{"formula": "K5RbS6", "sg": "Amm2", "case": "-4.5% biaxial strain in the (100) plane", "xc": "r2SCAN+D4", "energy relative to the unstrained cell [meV/atom]": 14.73, "mean in-plane stress, positive in tension [GPa]": -1.666}
{"formula": "NbWMo2S8", "sg": "P3m1", "case": "+2.25% biaxial strain in the (0001) plane, other dimensions held", "xc": "PBE+D3(BJ)", "energy relative to the unstrained cell [meV/atom]": 14.23, "mean in-plane stress, positive in tension [GPa]": 5.770}
{"formula": "Pd4GeSi3", "sg": "Pm", "case": "+3.6% biaxial strain in the (001) plane", "xc": "PET-OMat-S (machine-learned potential)", "energy relative to the unstrained cell [meV/atom]": 20.67, "mean in-plane stress, positive in tension [GPa]": 5.896}
{"formula": "NaBiTe2", "sg": "I41/amd", "case": "+4.5% shear strain between [110] and [001]", "xc": "DFT-LDA", "remark": "doubtful: the cells may differ in a second way, such as a distortion that only some of them made, so their differences needn't come from the stated change", "energy relative to the unstrained cell [meV/atom]": 1.893, "shear stress [GPa]": 0.471}